Within r2SCAN meta-GGA, a Zn atom (bonded to 4 O; 3.35 Å from the defect) (the higher in coupling of 2 such) at an O vacancy (charge 0; the missing O was bonded to 2 In and 2 Zn; nearest metals In at 1.7 Å, Zn at 1.9 Å, Zn at 2.1 Å, In at 2.9 Å and Zn at 3.2 Å) in amorphous oxide of In and Zn in the atomic ratio 1:5 (remark: such values missed their lab check; a learned potential made the glass; it may ionize in a larger cell) is found to have a ⁶⁷Zn C_Q of 15.8 MHz and an electric-field-gradient (EFG) asymmetry η of 0.04.

Within HSE06 on r²SCAN geometries, a Zn atom (bonded to 4 O at 1.96 to 2.05 Å) in amorphous oxide of Ga and Zn in the atomic ratio 2:1 (quenched sample no. 4, free of defects) (remark: such values missed their lab check; a learned potential made the glass; the sign means little, as η is near 1) is found to have a ⁶⁷Zn C_Q of -17.7 MHz.

Within HSE06 on r²SCAN geometries, a Zn atom (bonded to 5 O; 2.84 Å from the defect) at interstitial H (charge -1; as a hydroxyl; nearest metals Zn at 2.4 Å, Zn at 2.4 Å, Zn at 2.4 Å, Ga at 2.6 Å and In at 2.7 Å) in a-InGaZnO (In:Ga:Zn = 5:1:6) (remark: such values missed their lab check; a learned potential made the glass; it may ionize in a larger cell; metals trap two of the electrons, and in HSE06 such forms are almost never as stable as charge +1; includes a lasting rearrangement of the glass) is found to have a ⁶⁷Zn C_Q of 20.2 MHz.

Within r2SCAN meta-GGA, a Zn atom (bonded to 5 O; 3.28 Å from the defect) at interstitial H (charge -1; as H on metal; nearest metals Ga at 1.6 Å, Ga at 2.5 Å, Zn at 2.7 Å, Ga at 2.8 Å and Zn at 3.0 Å) in amorphous oxide of Ga and Zn in the atomic ratio 1:1 (remark: such values missed their lab check; a learned potential made the glass; usually not the lowest form at this charge; includes a lasting rearrangement of the glass) is found to have a ⁶⁷Zn C_Q of 30.1 MHz and an electric-field-gradient (EFG) asymmetry η of 0.57.

A Zn atom (bonded to 4 O; 3.32 Å from the defect) at an O vacancy holding one H (charge -1; as H on metal; the missing O was bonded to 1 Ga and 2 Zn; nearest metals Ga at 1.6 Å, Zn at 1.7 Å, Zn at 2.3 Å, Zn at 3.1 Å and Zn at 3.2 Å) in amorphous In-Ga-Zn oxide (In:Ga:Zn = 1:1:4) was studied in HSE06 on r²SCAN geometries (remark: such values missed their lab check; a learned potential made the glass; metals trap two of the electrons, and in HSE06 such forms are almost never as stable as charge +1; the sign means little, as η is near 1), where its ⁶⁷Zn C_Q equals 11.8 MHz.

A Zn atom (neighbours O at 1.90, 1.90, 1.98 and 2.28 Å; nearest metal Ga at 2.92 Å; 2.72 Å from the defect) at interstitial H (charge +1; as a hydroxyl; nearest metals Ga at 2.4 Å, Zn at 2.5 Å, Zn at 2.5 Å, Zn at 2.7 Å and Zn at 2.7 Å) in amorphous Ga-Zn oxide (Ga:Zn = 1:2) was studied in LAK on r²SCAN geometries (remark: such values missed their lab check; a learned potential made the glass; includes a lasting rearrangement of the glass), where its ⁶⁷Zn C_Q equals 39.9 MHz and its electric-field-gradient (EFG) asymmetry η equals 0.49.

Within LAK on r²SCAN geometries, a Zn atom (bonded to 4 O; 2.35 Å from the defect) at interstitial H (charge +1; as a hydroxyl; nearest metals Zn at 2.4 Å, Ga at 2.4 Å, In at 2.6 Å, In at 2.6 Å and In at 2.7 Å) in a-InGaZnO (In:Ga:Zn = 1:2:1) (remark: such values missed their lab check; a learned potential made the glass) is found to have a ⁶⁷Zn C_Q of 25.3 MHz.

A Zn atom (bonded to 4 O; 3.81 Å from the defect) at an O vacancy (charge 0; the missing O was bonded to 1 In and 3 Zn; nearest metals Zn at 1.6 Å, In at 1.6 Å, Zn at 2.2 Å, Zn at 2.8 Å and In at 3.3 Å) in amorphous oxide of In and Zn in the atomic ratio 1:2 was studied in r2SCAN meta-GGA (remark: such values missed their lab check; a learned potential made the glass; it may ionize in a larger cell), where its ⁶⁷Zn C_Q equals -10.8 MHz and its electric-field-gradient (EFG) asymmetry η equals 0.67.

A Zn atom (bonded to 4 O; 3.73 Å from the defect) at interstitial H (charge -1; as a hydroxyl; nearest metals Ga at 2.4 Å, Zn at 2.6 Å, Zn at 2.7 Å, Zn at 2.8 Å and Zn at 2.8 Å) in amorphous oxide of Ga and Zn in the atomic ratio 1:5 was studied in r2SCAN meta-GGA (remark: such values missed their lab check; a learned potential made the glass; metals trap two of the electrons, and in HSE06 such forms are almost never as stable as charge +1; includes a lasting rearrangement of the glass), where its ⁶⁷Zn C_Q equals -15.4 MHz and its electric-field-gradient (EFG) asymmetry η equals 0.88.

Within LAK on r²SCAN geometries, a Zn atom (bonded to 3 O; to 4 O without the defect; 2.53 Å from the defect) at an O vacancy (charge 0; the missing O was bonded to 3 In and 1 Zn; nearest metals In at 1.8 Å, In at 2.0 Å, Zn at 2.5 Å, In at 2.7 Å and In at 3.5 Å) in amorphous oxide of In and Zn in the atomic ratio 1:3 (remark: such values missed their lab check; a learned potential made the glass; it may ionize in a larger cell) is found to have a ⁶⁷Zn C_Q of 33.8 MHz.

A Zn atom (bonded to 4 O; 3.51 Å from the defect) at interstitial H (charge -1; as a hydroxyl; nearest metals Zn at 2.3 Å, Zn at 2.6 Å, In at 2.7 Å, In at 2.7 Å and In at 3.0 Å) in amorphous In-Zn oxide (In:Zn = 5:1) was studied in LAK on r²SCAN geometries (remark: such values missed their lab check; a learned potential made the glass; it may ionize in a larger cell; metals trap two of the electrons, and in HSE06 such forms are almost never as stable as charge +1; includes a lasting rearrangement of the glass), where its ⁶⁷Zn C_Q equals -23.3 MHz.

A Zn atom (with a share of the trapped electrons; neighbours O at 2.01, 2.05 and 2.09 Å; nearest metal In at 2.77 Å; 3.52 Å from the defect) at interstitial H (charge -1; as a hydroxyl; nearest metals Zn at 2.5 Å, In at 2.5 Å, Zn at 2.5 Å, Zn at 2.6 Å and In at 2.7 Å) in a-InGaZnO (In:Ga:Zn = 2:1:3) was studied in HSE06 on r²SCAN geometries (remark: such values missed their lab check; a learned potential made the glass; it may ionize in a larger cell; metals trap two of the electrons, and in HSE06 such forms are almost never as stable as charge +1), where its ⁶⁷Zn C_Q equals 9.4 MHz and its electric-field-gradient (EFG) asymmetry η equals 0.66.